{"formula": "AB-type thermal ALD of Rh on Rh(111) (A = Rh(CO)2(EtCp), B = (CH3)2NNH2)", "case": "doses: 10 Pa for 2 s then 100 Pa for 10 s, with 5 s purges", "xc": "a mean-field microkinetic model on rev-vdW-DF2 (worse than guessing on published processes)", "remark": "this model missed its lab check; the model has no sink for the precursor's carbon, so any that stays limits growth; by-products leave only because the model's crowding weakens their binding; self-limited growth, with solid C favoured", "net growth per cycle (GPC) of Rh at 400 °C [atoms/nm²]": 2.0}
{"formula": "bare rutile SnO2(110)", "case": "recoil ejection of O from the surface, kick along the outward normal to the O atom, which has 2 O-Sn bonds to the surface and is outermost, 1.29 nm² cell at 0 K, one trajectory after a recoil of 6.169 eV", "xc": "r²SCAN molecular dynamics", "local magnetic moment in the atomic spheres of the O at 6.53 fs [Bohr magnetons]": 0.00, "local magnetic moment in the atomic spheres of the O at 14.99 fs [Bohr magnetons]": 0.98, "local magnetic moment in the atomic spheres of the O at 26.75 fs [Bohr magnetons]": 1.22, "local magnetic moment in the atomic spheres of the O at 40.36 fs [Bohr magnetons]": 1.38, "local magnetic moment in the atomic spheres of the O at 61.36 fs [Bohr magnetons]": 1.51}
{"formula": "Mo(110) surface with adsorbed single Mo atoms", "case": "1.12 nm² cell", "xc": "rev-vdW-DF2", "remark": "not checked against measurements", "E_f per adsorbate at 0.9 nm⁻² (average, referenced to bulk Mo) [eV]": 1.12, "E_f per adsorbate at 14.3 nm⁻² (average, referenced to bulk Mo) [eV]": -0.01}
{"formula": "(101)-oriented α-cristobalite SiO2 with a single-silanol surface concentration of 4.9 × 10¹⁴ cm⁻²", "case": "C atom (in C8H21HfO4; bonded to 2 H, O and C; C-O 1.42 Å, C-C 1.51 Å; one of 3 alike) of reacted Hf(OEt)4 (turned into C8H21HfO4 (with H from the slab, on O)), coverage 0.61 per nm²", "xc": "r²SCAN ΔSCF on r²SCAN+rVV10 geometries", "remark": "not checked against measurements; other products may be lower", "core-level C 1s binding-energy shift (relative to C bonded to 2 H, O and C in gaseous Hf(OEt)4) [eV]": -0.46, "initial-state part of the C 1s shift (relative to C bonded to 2 H, O and C in gaseous Hf(OEt)4) [eV]": 0.27, "final-state (screening) part of the C 1s shift (relative to C bonded to 2 H, O and C in gaseous Hf(OEt)4) [eV]": -0.73}